DFT results

At the DFT-r2SCAN level, NaCu3Ti4O12 (space group P-1) shows a bulk modulus of 108 GPa.

At the DFT-r2SCAN level, MgScAlSe4 (space group Imma) shows a bulk modulus of 69 GPa.

At the DFT-r2SCAN level, AuTi15O32 (space group P-1) shows a bulk modulus of 210 GPa.

According to r2SCAN+U, Tl3Mo4O12 (space group R-3) has a bulk modulus of 16 GPa.

According to DFT-r2SCAN, BaSc8Sn2Te8 (space group Pmma) has a bulk modulus of 46 GPa.

At the DFT-r2SCAN level, TiNb4Si2Sb (space group I4/mcm) shows a bulk modulus of 182 GPa.

According to r2SCAN+rVV10, BiNb2S4 (space group R-3m) has a bulk modulus of 66 GPa.

At the DFT-r2SCAN level, RbSrRu3RhAs4 (space group Pmm2) shows a bulk modulus of 61 GPa.

According to r2SCAN+U+rVV10, CuSiO3 (space group C2/m) has a bulk modulus of 37 GPa.

At the DFT-r2SCAN level, TiNiSi-type NbOsSi shows a bulk modulus of 263 GPa.

According to r2SCAN+rVV10, CsAg2I3 (space group P21) has a bulk modulus of 18 GPa.

At the r2SCAN+rVV10 level, Ag3InF6 (space group P21/c) shows a bulk modulus of 60 GPa.

At the r2SCAN+U level, CuMg30MnO32 (space group P4/mmm) shows a bulk modulus of 167 GPa.

According to r2SCAN+rVV10, BaSc2ZrS6 (space group C2/m) has a bulk modulus of 46 GPa.

At the DFT-PBEsol level, Au2HfAl (space group Fm-3m) shows a bulk modulus of 160 GPa.

At the r2SCAN+rVV10 level, Hf3Ru4Bi (space group Im-3m) shows a bulk modulus of 197 GPa.

According to DFT-r2SCAN, CrHfNb10Te16 (space group Pm) has a bulk modulus of 54 GPa.

According to r2SCAN+rVV10, ordered ZrSe0.75S1.25 (space group R3m) has a bulk modulus of 45 GPa.

At the DFT-r2SCAN level, K3Co12Sn2As34 (space group C2/m) shows a bulk modulus of 115 GPa.

According to DFT-r2SCAN, Cs4NiPtAs4 (space group Amm2) has a bulk modulus of 20 GPa.

At the r2SCAN+rVV10 level, GdO (space group P3m1) shows a bulk modulus of 99 GPa.

According to DFT-r2SCAN, Re5Al8 (space group I4/m) has a bulk modulus of 196 GPa.

At the r2SCAN+rVV10 level, Pb3Mg2Se5 (space group R-3m) shows a bulk modulus of 59 GPa.

At the r2SCAN+rVV10 level, Cs2HfI4Br2 (space group P42/mnm) shows a bulk modulus of 14 GPa.